Relaxed structures from a DFT study of Ni(CH3CH(CH2)CH3)(tmeda)Cl adsorbed on Al-terminated NiAl(100)

They can include metastable forms and reference structures, such as a clean host or a free molecule. Learned potentials proposed many of the starting structures, and made any amorphous part.

A slab (Al72C10ClH25N2Ni55), relaxed in rev-vdW-DF2 with the first 72 atoms held:
165
Lattice="12.2214 0 0 0 12.2214 0 0 0 27.5" pbc="T T F"
Al 2.037 0 6
Al 6.111 0 6
Al 10.184 0 6
Al 0 2.037 6
Al 4.074 2.037 6
Al 8.148 2.037 6
Al 2.037 4.074 6
Al 6.111 4.074 6
Al 10.184 4.074 6
Al 0 6.111 6
Al 4.074 6.111 6
Al 8.148 6.111 6
Al 2.037 8.148 6
Al 6.111 8.148 6
Al 10.184 8.148 6
Al 0 10.184 6
Al 4.074 10.184 6
Al 8.148 10.184 6
Ni 0 0 7.44
Ni 4.074 0 7.44
Ni 8.148 0 7.44
Ni 2.037 2.037 7.44
Ni 6.111 2.037 7.44
Ni 10.184 2.037 7.44
Ni 0 4.074 7.44
Ni 4.074 4.074 7.44
Ni 8.148 4.074 7.44
Ni 2.037 6.111 7.44
Ni 6.111 6.111 7.44
Ni 10.184 6.111 7.44
Ni 0 8.148 7.44
Ni 4.074 8.148 7.44
Ni 8.148 8.148 7.44
Ni 2.037 10.184 7.44
Ni 6.111 10.184 7.44
Ni 10.184 10.184 7.44
Al 2.037 0 8.881
Al 6.111 0 8.881
Al 10.184 0 8.881
Al 0 2.037 8.881
Al 4.074 2.037 8.881
Al 8.148 2.037 8.881
Al 2.037 4.074 8.881
Al 6.111 4.074 8.881
Al 10.184 4.074 8.881
Al 0 6.111 8.881
Al 4.074 6.111 8.881
Al 8.148 6.111 8.881
Al 2.037 8.148 8.881
Al 6.111 8.148 8.881
Al 10.184 8.148 8.881
Al 0 10.184 8.881
Al 4.074 10.184 8.881
Al 8.148 10.184 8.881
Ni 0 0 10.321
Ni 4.074 0 10.321
Ni 8.148 0 10.321
Ni 2.037 2.037 10.321
Ni 6.111 2.037 10.321
Ni 10.184 2.037 10.321
Ni 0 4.074 10.321
Ni 4.074 4.074 10.321
Ni 8.148 4.074 10.321
Ni 2.037 6.111 10.321
Ni 6.111 6.111 10.321
Ni 10.184 6.111 10.321
Ni 0 8.148 10.321
Ni 4.074 8.148 10.321
Ni 8.148 8.148 10.321
Ni 2.037 10.184 10.321
Ni 6.111 10.184 10.321
Ni 10.184 10.184 10.321
Al 10.201 0.001 11.766
Al 4.066 2.028 11.793
Al 8.16 2.037 11.765
Al 12.209 2.033 11.768
Al 2.042 4.075 11.767
Al 6.104 4.068 11.763
Al 10.193 4.066 11.764
Al 4.078 6.131 11.776
Al 8.162 6.122 11.765
Al 12.219 6.105 11.781
Al 10.183 8.144 11.78
Al 2.034 8.16 11.801
Al 6.1 8.16 11.797
Al 0.006 10.187 11.792
Al 4.071 10.188 11.793
Al 8.126 10.169 11.78
Al 2.04 12.215 11.776
Al 6.103 12.219 11.77
Ni 8.17 0.009 13.143
Ni 8.154 4.065 13.162
Ni 2.044 6.133 13.194
Ni 6.144 6.104 13.177
Ni 10.193 6.105 13.234
Ni 10.156 10.166 13.22
Ni 12.2 0.047 13.302
Ni 10.215 2.038 13.326
Ni 1.964 2.055 13.253
Ni 6.131 2.061 13.26
Ni 12.189 4.023 13.276
Ni 4.116 4.101 13.299
Ni 0.004 8.133 13.29
Ni 8.117 8.139 13.289
Ni 4.058 8.226 13.308
Ni 2.063 10.161 13.297
Ni 6.06 10.179 13.3
Ni 4.125 12.146 13.325
Al 2.043 0.005 14.531
Al 6.203 0.024 14.589
Al 4.046 2.029 14.577
Al 8.169 2.037 14.635
Al 2.035 4.106 14.55
Al 10.135 4.107 14.609
Al 0.02 6.071 14.639
Al 4.103 6.132 14.581
Al 8.14 6.075 14.638
Al 10.17 8.139 14.627
Al 8.12 10.207 14.636
Al 12.206 10.196 14.604
Al 10.133 12.175 14.613
Al 12.217 2.041 14.742
Al 6.174 4.095 14.651
Al 6.107 8.107 14.688
Al 2.011 8.111 14.771
Al 4.034 10.199 14.895
Ni 4.081 7.931 16.039
Cl 0.104 2.085 16.936
C 4.426 10.317 16.908
H 5.46 10.719 16.867
H 1.74 11.584 17.006
H 3.755 0.874 17.084
H 3.616 4.956 17.064
H 4.629 9.305 17.343
H 2.164 5.949 17.398
H 6.575 7.876 17.387
H 5.675 5.638 17.649
H 1.787 9.951 17.694
C 3.159 5.668 17.767
N 4.007 6.881 17.891
C 2.115 10.988 17.861
C 4.043 0.361 18.019
H 7.28 9.909 18.042
C 3.633 11.107 17.979
H 5.131 0.478 18.144
C 5.351 6.418 18.358
C 6.473 7.446 18.4
H 7.416 6.874 18.589
H 2.374 8.04 18.563
H 3.536 0.887 18.843
H 3.059 5.17 18.751
H 1.608 11.384 18.755
C 3.359 7.726 18.928
H 3.918 10.683 18.964
H 3.986 8.595 19.146
C 7.351 9.561 19.083
H 8.382 9.171 19.242
H 5.219 5.925 19.342
N 6.33 8.552 19.341
H 7.202 10.422 19.75
H 3.225 7.136 19.855
C 6.385 8.114 20.729
H 5.569 7.412 20.951
H 7.349 7.612 20.974
H 6.272 8.983 21.392

A slab (Al72C10ClH25N2Ni55), relaxed in rev-vdW-DF2 with the first 72 atoms held:
165
Lattice="12.2214 0 0 0 12.2214 0 0 0 27.5" pbc="T T F"
Al 2.037 0 6
Al 6.111 0 6
Al 10.184 0 6
Al 0 2.037 6
Al 4.074 2.037 6
Al 8.148 2.037 6
Al 2.037 4.074 6
Al 6.111 4.074 6
Al 10.184 4.074 6
Al 0 6.111 6
Al 4.074 6.111 6
Al 8.148 6.111 6
Al 2.037 8.148 6
Al 6.111 8.148 6
Al 10.184 8.148 6
Al 0 10.184 6
Al 4.074 10.184 6
Al 8.148 10.184 6
Ni 0 0 7.44
Ni 4.074 0 7.44
Ni 8.148 0 7.44
Ni 2.037 2.037 7.44
Ni 6.111 2.037 7.44
Ni 10.184 2.037 7.44
Ni 0 4.074 7.44
Ni 4.074 4.074 7.44
Ni 8.148 4.074 7.44
Ni 2.037 6.111 7.44
Ni 6.111 6.111 7.44
Ni 10.184 6.111 7.44
Ni 0 8.148 7.44
Ni 4.074 8.148 7.44
Ni 8.148 8.148 7.44
Ni 2.037 10.184 7.44
Ni 6.111 10.184 7.44
Ni 10.184 10.184 7.44
Al 2.037 0 8.881
Al 6.111 0 8.881
Al 10.184 0 8.881
Al 0 2.037 8.881
Al 4.074 2.037 8.881
Al 8.148 2.037 8.881
Al 2.037 4.074 8.881
Al 6.111 4.074 8.881
Al 10.184 4.074 8.881
Al 0 6.111 8.881
Al 4.074 6.111 8.881
Al 8.148 6.111 8.881
Al 2.037 8.148 8.881
Al 6.111 8.148 8.881
Al 10.184 8.148 8.881
Al 0 10.184 8.881
Al 4.074 10.184 8.881
Al 8.148 10.184 8.881
Ni 0 0 10.321
Ni 4.074 0 10.321
Ni 8.148 0 10.321
Ni 2.037 2.037 10.321
Ni 6.111 2.037 10.321
Ni 10.184 2.037 10.321
Ni 0 4.074 10.321
Ni 4.074 4.074 10.321
Ni 8.148 4.074 10.321
Ni 2.037 6.111 10.321
Ni 6.111 6.111 10.321
Ni 10.184 6.111 10.321
Ni 0 8.148 10.321
Ni 4.074 8.148 10.321
Ni 8.148 8.148 10.321
Ni 2.037 10.184 10.321
Ni 6.111 10.184 10.321
Ni 10.184 10.184 10.321
Al 2.014 4.084 11.749
Al 6.098 0.033 11.791
Al 10.172 -0.001 11.761
Al 4.085 2.015 11.751
Al 12.207 2.035 11.773
Al 8.134 2.057 11.798
Al 6.124 4.072 11.781
Al 10.17 4.065 11.794
Al 0.032 6.1 11.789
Al 4.072 6.123 11.778
Al 8.163 6.111 11.761
Al 2.055 8.136 11.796
Al 10.199 8.149 11.766
Al 6.113 8.162 11.755
Al 4.067 10.171 11.796
Al 8.148 10.195 11.768
Al 12.219 10.171 11.76
Al 2.035 12.209 11.773
Ni 4.055 4.057 13.127
Ni 8.148 0.014 13.208
Ni 2.042 2.044 13.182
Ni 6.123 6.122 13.202
Ni 10.243 6.108 13.207
Ni 0.014 8.148 13.222
Ni 8.207 8.196 13.243
Ni 2.008 10.184 13.244
Ni 6.108 10.244 13.221
Ni 10.185 10.18 13.245
Ni 12.178 12.179 13.193
Ni 10.181 2.012 13.259
Ni 8.091 4.087 13.345
Ni 12.189 4.059 13.311
Ni 4.091 8.085 13.346
Ni 4.057 12.192 13.319
Ni 6.096 2.109 13.368
Ni 2.095 6.098 13.352
Al 8.205 6.162 14.531
Al 6.173 8.197 14.504
Al 1.972 0.011 14.621
Al 0.013 1.975 14.618
Al 4.033 2.041 14.552
Al 2.034 4.038 14.552
Al 8.15 10.22 14.647
Al 12.211 10.175 14.64
Al 10.17 12.207 14.639
Al 6.13 0.012 14.657
Al 8.159 2.02 14.665
Al 10.164 4.073 14.654
Al 6.042 4.158 14.746
Al 4.132 6.035 14.735
Al 0.011 6.124 14.667
Al 10.218 8.142 14.653
Al 2.026 8.163 14.658
Al 4.063 10.16 14.653
H 5.837 7.184 16.276
Cl 3.268 3.254 16.531
H 7.161 5.979 16.477
Ni 4.928 4.977 16.898
C 6.334 6.506 17.02
H 7.722 8.05 17.262
H 5.868 1.709 17.458
H 7.603 3.321 17.578
H 2.412 7.044 17.708
H 5.525 9.078 17.836
C 7.058 7.516 17.979
H 4.056 7.58 18.103
H 1.642 4.957 18.185
C 5.473 2.067 18.421
H 4.396 1.867 18.454
C 7.206 3.676 18.541
C 3.21 6.992 18.462
N 5.746 3.509 18.558
N 3.604 5.585 18.644
H 8.762 6.275 18.577
C 6.196 8.628 18.586
H 7.465 4.727 18.651
C 2.38 4.84 18.99
C 8.024 6.958 19.027
H 6.854 9.432 18.953
H 2.578 3.771 19.115
H 5.968 1.495 19.233
H 7.683 3.094 19.358
H 2.83 7.429 19.41
H 5.59 8.29 19.44
H 5.434 6.136 19.475
H 8.588 7.793 19.472
C 4.617 5.444 19.709
C 5.152 4.02 19.819
H 1.944 5.237 19.929
H 7.519 6.435 19.855
H 4.338 3.342 20.11
H 5.894 3.981 20.64
H 4.191 5.741 20.694

A slab (Al72C10ClH25N2Ni55), relaxed in rev-vdW-DF2 with the first 72 atoms held:
165
Lattice="12.2214 0 0 0 12.2214 0 0 0 27.5" pbc="T T F"
Al 2.037 0 6
Al 6.111 0 6
Al 10.184 0 6
Al 0 2.037 6
Al 4.074 2.037 6
Al 8.148 2.037 6
Al 2.037 4.074 6
Al 6.111 4.074 6
Al 10.184 4.074 6
Al 0 6.111 6
Al 4.074 6.111 6
Al 8.148 6.111 6
Al 2.037 8.148 6
Al 6.111 8.148 6
Al 10.184 8.148 6
Al 0 10.184 6
Al 4.074 10.184 6
Al 8.148 10.184 6
Ni 0 0 7.44
Ni 4.074 0 7.44
Ni 8.148 0 7.44
Ni 2.037 2.037 7.44
Ni 6.111 2.037 7.44
Ni 10.184 2.037 7.44
Ni 0 4.074 7.44
Ni 4.074 4.074 7.44
Ni 8.148 4.074 7.44
Ni 2.037 6.111 7.44
Ni 6.111 6.111 7.44
Ni 10.184 6.111 7.44
Ni 0 8.148 7.44
Ni 4.074 8.148 7.44
Ni 8.148 8.148 7.44
Ni 2.037 10.184 7.44
Ni 6.111 10.184 7.44
Ni 10.184 10.184 7.44
Al 2.037 0 8.881
Al 6.111 0 8.881
Al 10.184 0 8.881
Al 0 2.037 8.881
Al 4.074 2.037 8.881
Al 8.148 2.037 8.881
Al 2.037 4.074 8.881
Al 6.111 4.074 8.881
Al 10.184 4.074 8.881
Al 0 6.111 8.881
Al 4.074 6.111 8.881
Al 8.148 6.111 8.881
Al 2.037 8.148 8.881
Al 6.111 8.148 8.881
Al 10.184 8.148 8.881
Al 0 10.184 8.881
Al 4.074 10.184 8.881
Al 8.148 10.184 8.881
Ni 0 0 10.321
Ni 4.074 0 10.321
Ni 8.148 0 10.321
Ni 2.037 2.037 10.321
Ni 6.111 2.037 10.321
Ni 10.184 2.037 10.321
Ni 0 4.074 10.321
Ni 4.074 4.074 10.321
Ni 8.148 4.074 10.321
Ni 2.037 6.111 10.321
Ni 6.111 6.111 10.321
Ni 10.184 6.111 10.321
Ni 0 8.148 10.321
Ni 4.074 8.148 10.321
Ni 8.148 8.148 10.321
Ni 2.037 10.184 10.321
Ni 6.111 10.184 10.321
Ni 10.184 10.184 10.321
Al 2.05 0.004 11.794
Al 10.206 0.014 11.792
Al -0.001 2.039 11.823
Al 4.055 2.034 11.765
Al 8.154 2.034 11.772
Al 2.017 4.066 11.793
Al 6.115 4.078 11.774
Al 10.183 4.082 11.778
Al 4.072 6.101 11.756
Al 8.152 6.098 11.764
Al 12.217 6.106 11.788
Al 6.107 8.137 11.75
Al 10.195 8.127 11.775
Al 2.03 8.17 11.78
Al 0.013 10.194 11.794
Al 4.068 10.194 11.773
Al 8.15 10.195 11.76
Al 6.104 12.21 11.776
Ni 6.095 2.031 13.145
Ni 2.063 6.141 13.223
Ni 6.101 6.104 13.236
Ni 4.089 8.129 13.175
Ni 8.131 8.14 13.151
Ni 6.127 10.15 13.208
Ni 10.17 10.159 13.207
Ni 2.049 2.012 13.302
Ni 10.154 2.101 13.286
Ni 4.067 4.102 13.266
Ni 8.168 4.104 13.296
Ni 12.149 4.065 13.329
Ni 10.166 6.073 13.315
Ni 12.22 8.175 13.25
Ni 2.062 10.239 13.307
Ni 0.101 12.208 13.296
Ni 4.022 12.198 13.342
Ni 8.171 12.188 13.308
Al 10.212 0.01 14.572
Al 8.068 2.037 14.582
Al 4.123 2.07 14.563
Al 1.998 4.088 14.6
Al 6.119 4.054 14.633
Al 4.072 6.136 14.634
Al 0.032 6.154 14.602
Al 8.108 6.168 14.608
Al 6.115 8.137 14.631
Al 10.151 8.14 14.636
Al 2.063 8.177 14.635
Al 4.122 10.11 14.601
Al 8.147 10.115 14.636
Al 6.106 12.208 14.588
Al 12.213 2.014 14.726
Al 12.197 10.166 14.674
Al 10.156 4.074 14.756
Al 2.07 0.051 14.9
Ni 12.004 12.16 16.027
H 2.623 10.894 16.889
C 2.178 11.91 16.915
Cl 10.178 4.169 16.96
H 8.986 12.163 17.017
H 4.904 0.568 17.126
H 3.208 2.453 17.056
H 1.167 11.67 17.331
H 9.757 1.522 17.402
H 0.091 9.621 17.393
H 9.954 10.215 17.576
C 9.618 0.484 17.734
H 1.603 2.272 17.782
C 2.665 2.021 17.919
N 10.941 12.038 17.86
C 4.405 0.218 18.047
C 2.903 0.515 18.006
H 4.602 11.359 18.141
H 2.15 9.116 18.157
C 10.661 10.638 18.309
C 11.827 9.662 18.386
H 11.375 8.651 18.546
H 11.843 1.597 18.552
H 9.102 0.487 18.715
H 3.035 2.537 18.82
C 11.678 0.572 18.907
H 4.884 0.733 18.895
H 2.497 0.174 18.98
H 0.406 0.076 19.128
C 1.764 9.023 19.183
H 1.477 7.959 19.345
H 10.126 10.694 19.278
N 0.641 9.934 19.378
H 11.07 0.612 19.831
H 2.573 9.274 19.885
C 0.145 9.839 20.744
H 11.578 10.58 20.928
H 11.953 8.83 20.973
H 0.967 10.04 21.446

A slab (Al72C10ClH25N2Ni55), relaxed in rev-vdW-DF2 with the first 72 atoms held:
165
Lattice="12.2214 0 0 0 12.2214 0 0 0 27.5" pbc="T T F"
Al 2.037 0 6
Al 6.111 0 6
Al 10.184 0 6
Al 0 2.037 6
Al 4.074 2.037 6
Al 8.148 2.037 6
Al 2.037 4.074 6
Al 6.111 4.074 6
Al 10.184 4.074 6
Al 0 6.111 6
Al 4.074 6.111 6
Al 8.148 6.111 6
Al 2.037 8.148 6
Al 6.111 8.148 6
Al 10.184 8.148 6
Al 0 10.184 6
Al 4.074 10.184 6
Al 8.148 10.184 6
Ni 0 0 7.44
Ni 4.074 0 7.44
Ni 8.148 0 7.44
Ni 2.037 2.037 7.44
Ni 6.111 2.037 7.44
Ni 10.184 2.037 7.44
Ni 0 4.074 7.44
Ni 4.074 4.074 7.44
Ni 8.148 4.074 7.44
Ni 2.037 6.111 7.44
Ni 6.111 6.111 7.44
Ni 10.184 6.111 7.44
Ni 0 8.148 7.44
Ni 4.074 8.148 7.44
Ni 8.148 8.148 7.44
Ni 2.037 10.184 7.44
Ni 6.111 10.184 7.44
Ni 10.184 10.184 7.44
Al 2.037 0 8.881
Al 6.111 0 8.881
Al 10.184 0 8.881
Al 0 2.037 8.881
Al 4.074 2.037 8.881
Al 8.148 2.037 8.881
Al 2.037 4.074 8.881
Al 6.111 4.074 8.881
Al 10.184 4.074 8.881
Al 0 6.111 8.881
Al 4.074 6.111 8.881
Al 8.148 6.111 8.881
Al 2.037 8.148 8.881
Al 6.111 8.148 8.881
Al 10.184 8.148 8.881
Al 0 10.184 8.881
Al 4.074 10.184 8.881
Al 8.148 10.184 8.881
Ni 0 0 10.321
Ni 4.074 0 10.321
Ni 8.148 0 10.321
Ni 2.037 2.037 10.321
Ni 6.111 2.037 10.321
Ni 10.184 2.037 10.321
Ni 0 4.074 10.321
Ni 4.074 4.074 10.321
Ni 8.148 4.074 10.321
Ni 2.037 6.111 10.321
Ni 6.111 6.111 10.321
Ni 10.184 6.111 10.321
Ni 0 8.148 10.321
Ni 4.074 8.148 10.321
Ni 8.148 8.148 10.321
Ni 2.037 10.184 10.321
Ni 6.111 10.184 10.321
Ni 10.184 10.184 10.321
Al 6.11 0.005 11.771
Al 10.175 0.012 11.773
Al 4.073 2.046 11.773
Al 8.149 2.04 11.777
Al 12.216 2.024 11.765
Al 2.049 4.084 11.777
Al 6.12 4.079 11.78
Al 10.183 4.067 11.775
Al 0.022 6.115 11.795
Al 4.078 6.121 11.787
Al 8.157 6.113 11.772
Al 2.031 8.145 11.798
Al 6.089 8.148 11.788
Al 10.197 8.145 11.775
Al 0.005 10.162 11.79
Al 4.058 10.182 11.79
Al 8.133 10.191 11.765
Al 2.035 12.198 11.781
Ni 4.069 0.029 13.226
Ni 2.03 2.011 13.238
Ni 6.114 2.033 13.227
Ni 12.218 4.034 13.173
Ni 10.203 6.101 13.207
Ni 8.126 8.157 13.239
Ni 6.109 10.2 13.222
Ni 10.141 10.2 13.185
Ni 12.217 12.217 13.204
Ni 8.138 0.016 13.267
Ni 10.17 2.049 13.278
Ni 4.089 4.072 13.257
Ni 8.179 4.079 13.254
Ni 2.061 6.137 13.345
Ni 6.173 6.115 13.255
Ni 4.026 8.178 13.331
Ni 2.021 10.143 13.349
Ni 0.023 8.107 13.364
Al 6.098 0.014 14.642
Al 4.075 2.046 14.65
Al 12.215 2.02 14.634
Al 8.136 2.052 14.65
Al 2.024 4.049 14.588
Al 6.139 4.061 14.634
Al 4.15 6.101 14.587
Al 6.102 8.17 14.646
Al 10.161 8.158 14.584
Al 4.103 10.243 14.639
Al 8.137 10.193 14.639
Al 12.144 10.215 14.617
Al 2.021 12.215 14.646
Al 10.186 12.21 14.641
Al 10.22 4.089 14.693
Al 12.208 6.011 14.676
Al 8.194 6.117 14.653
Al 2.023 8.134 14.74
H 3.456 5.891 16.812
Cl 1.972 8.387 17.077
H 0.627 3.835 17.284
H 11.381 8.422 17.293
H 6.059 5.823 17.414
H 10.722 6.776 17.443
C 3.359 5.953 17.925
H 4.526 7.76 17.869
H 2.213 3.475 18.021
C 10.976 7.688 18.002
C 1.154 3.66 18.232
H 3.503 4.921 18.294
Ni 1.552 6.557 18.256
H 11.236 4.9 18.403
C 5.816 6.14 18.44
C 4.458 6.855 18.5
H 10.056 8.1 18.462
H 0.725 2.769 18.727
H 6.627 6.803 18.787
N 11.994 7.399 19.035
N 0.995 4.85 19.108
H 5.811 5.239 19.078
H 0.413 9.409 19.064
C 11.753 5.007 19.37
C 0.064 8.646 19.77
C 4.173 7.312 19.935
H 11.4 4.193 20.03
C 11.484 6.367 19.967
H 3.218 7.859 19.998
H 2.773 4.424 20.167
H 10.403 6.505 20.16
H 4.972 7.977 20.3
H 11.377 9.018 20.281
C 1.714 4.597 20.381
H 0.851 8.462 20.514
H 4.12 6.45 20.623
H 1.294 3.702 20.877
H 12.006 6.48 20.928
H 1.632 5.461 21.05

A slab (Al72C10ClH25N2Ni55), relaxed in rev-vdW-DF2 with the first 72 atoms held:
165
Lattice="12.2214 0 0 0 12.2214 0 0 0 27.5" pbc="T T F"
Al 2.037 0 6
Al 6.111 0 6
Al 10.184 0 6
Al 0 2.037 6
Al 4.074 2.037 6
Al 8.148 2.037 6
Al 2.037 4.074 6
Al 6.111 4.074 6
Al 10.184 4.074 6
Al 0 6.111 6
Al 4.074 6.111 6
Al 8.148 6.111 6
Al 2.037 8.148 6
Al 6.111 8.148 6
Al 10.184 8.148 6
Al 0 10.184 6
Al 4.074 10.184 6
Al 8.148 10.184 6
Ni 0 0 7.44
Ni 4.074 0 7.44
Ni 8.148 0 7.44
Ni 2.037 2.037 7.44
Ni 6.111 2.037 7.44
Ni 10.184 2.037 7.44
Ni 0 4.074 7.44
Ni 4.074 4.074 7.44
Ni 8.148 4.074 7.44
Ni 2.037 6.111 7.44
Ni 6.111 6.111 7.44
Ni 10.184 6.111 7.44
Ni 0 8.148 7.44
Ni 4.074 8.148 7.44
Ni 8.148 8.148 7.44
Ni 2.037 10.184 7.44
Ni 6.111 10.184 7.44
Ni 10.184 10.184 7.44
Al 2.037 0 8.881
Al 6.111 0 8.881
Al 10.184 0 8.881
Al 0 2.037 8.881
Al 4.074 2.037 8.881
Al 8.148 2.037 8.881
Al 2.037 4.074 8.881
Al 6.111 4.074 8.881
Al 10.184 4.074 8.881
Al 0 6.111 8.881
Al 4.074 6.111 8.881
Al 8.148 6.111 8.881
Al 2.037 8.148 8.881
Al 6.111 8.148 8.881
Al 10.184 8.148 8.881
Al 0 10.184 8.881
Al 4.074 10.184 8.881
Al 8.148 10.184 8.881
Ni 0 0 10.321
Ni 4.074 0 10.321
Ni 8.148 0 10.321
Ni 2.037 2.037 10.321
Ni 6.111 2.037 10.321
Ni 10.184 2.037 10.321
Ni 0 4.074 10.321
Ni 4.074 4.074 10.321
Ni 8.148 4.074 10.321
Ni 2.037 6.111 10.321
Ni 6.111 6.111 10.321
Ni 10.184 6.111 10.321
Ni 0 8.148 10.321
Ni 4.074 8.148 10.321
Ni 8.148 8.148 10.321
Ni 2.037 10.184 10.321
Ni 6.111 10.184 10.321
Ni 10.184 10.184 10.321
Al 10.186 0.005 11.763
Al 0 2.046 11.782
Al 4.072 2.013 11.772
Al 8.147 2.048 11.785
Al 2.02 4.074 11.782
Al 6.123 4.076 11.778
Al 10.183 4.074 11.788
Al -0.001 6.107 11.777
Al 4.07 6.115 11.798
Al 8.14 6.105 11.779
Al 2.05 8.148 11.78
Al 6.098 8.15 11.778
Al 10.191 8.151 11.758
Al 4.079 10.177 11.797
Al 8.155 10.19 11.758
Al 12.22 10.185 11.761
Al 2.045 12.218 11.773
Al 6.105 12.218 11.778
Ni 4.068 4.026 13.176
Ni 10.171 6.13 13.241
Ni 8.177 8.169 13.176
Ni 12.2 8.167 13.22
Ni 2.036 10.183 13.208
Ni 6.13 10.18 13.226
Ni 8.174 12.208 13.201
Ni 12.2 12.213 13.203
Ni 4.075 0.018 13.345
Ni 2.049 2.005 13.261
Ni 6.089 2.014 13.268
Ni 10.19 2.033 13.274
Ni 8.15 4.09 13.305
Ni 12.215 4.079 13.294
Ni 2.033 6.134 13.262
Ni 6.092 6.142 13.265
Ni 10.194 10.186 13.266
Ni 4.088 8.108 13.381
Al 10.187 0.003 14.632
Al 0.02 2.016 14.636
Al 8.132 2.01 14.618
Al 2.047 4.077 14.619
Al 6.095 4.087 14.594
Al 10.182 4.088 14.648
Al 12.212 6.141 14.614
Al 8.137 6.162 14.638
Al 1.99 8.178 14.628
Al 6.19 8.173 14.639
Al 10.175 8.15 14.633
Al 0.011 10.193 14.628
Al 4.079 10.184 14.649
Al 8.158 10.186 14.628
Al 1.985 12.189 14.62
Al 6.168 12.195 14.627
Al 4.065 2.015 14.71
Al 4.055 6.12 14.745
Ni 4.096 4.185 15.892
H 4.395 6.879 16.791
Cl 4.081 2.127 16.997
C 4.395 5.795 17.084
H 1.676 4.957 17.437
H 5.454 5.615 17.351
H 7.634 4.532 17.514
H 6.918 2.897 17.605
H 1.772 6.731 17.573
C 2.026 5.783 18.081
C 7.493 3.652 18.164
H 8.507 3.233 18.377
C 3.526 5.683 18.352
H 3.74 4.699 18.807
H 3.774 7.773 18.94
H 1.45 5.746 19.02
N 6.771 4.034 19.364
H 7.6 5.962 19.387
C 3.954 6.766 19.354
H 6.27 2.026 19.572
H 5.024 6.68 19.592
H 4.407 1.099 19.79
H 2.706 1.575 19.939
C 7.479 5.098 20.059
C 6.531 2.875 20.223
H 3.385 6.685 20.294
C 3.683 1.603 20.444
H 8.493 4.779 20.397
N 4.074 2.984 20.681
H 7.465 2.585 20.761
H 6.916 5.434 20.94
H 2.103 3.615 21.026
C 5.416 3.084 21.248
H 3.605 1.022 21.393
C 3.087 3.65 21.517
H 5.519 4.082 21.699
H 3.365 4.704 21.658
H 5.553 2.351 22.079
H 2.985 3.178 22.522
